formula & space group & case & method & remark & result \\
\hline
Co-Pt compound CoPt$_8$ & I4/mmm, tetragonal & (100) facet, 16.5 Å film & HSE06 hybrid DFT & doubtful: it includes the strain energy of another functional's geometry & specific surface energy 2.23 J m-2 \\
lanthanum manganese nitride (La$_3$Mn$_2$N$_5$) & Immm, orthorhombic & - & HSE06 hybrid DFT & not the ground state & electronic DOS in a window of about ±0.2 eV centered on the Fermi energy 0.207 states/eV per atom; spin polarisation of the electronic states near the Fermi level -82.58 %; largest local magnetic moment (spin contribution) 3.116 μ_B \\
Mn-Ir-Ni compound MnIr$_2$Ni$_6$ & P-1, triclinic & (100) facet, 8.6 Å film & HSE06 hybrid DFT & not the ground state & electronic DOS in a window of about ±0.2 eV centered on the Fermi energy 0.316 states/eV per atom; spin polarisation of the electronic states near the Fermi level -19.45 %; largest local magnetic moment (spin contribution) 4.067 μ_B \\
Hf-Ga-Al compound Hf$_2$Ga$_2$Al & Fdd2, orthorhombic & (100) facet, 7.0 Å film & DFT (PBEsol) & - & electronic DOS in a window of about ±0.2 eV centered on the Fermi energy 0.709 states/eV per atom \\
V3Mo8 & C2/m & (100) surface, 4.7 Å film & r2SCAN meta-GGA & - & mean NN distance 2.472 Å; slab thickness between the outermost nuclei 4.031 Å; min. internuclear distance 2.366 Å \\
MnZnTi₂O₆ & #146 & neutral Zn monovacancy, 40-atom supercell & r2SCAN meta-GGA & - & mean radial displacement of the defect's first coordination shell (positive outward) 0.164 Å; maximum change in position of a host atom 0.207 Å \\
Co-Pt-Pd compound CoPt$_2$Pd$_2$ & I4/mmm, tetragonal & - & r2SCAN meta-GGA & - & average volume per atom 14.4 Å³/atom \\
Y-Pt-Pd-In compound YPtPdIn & F-43m, cubic & (110) facet, 7.1 Å film & r2SCAN meta-GGA & - & specific surface energy 1.10 J m-2 \\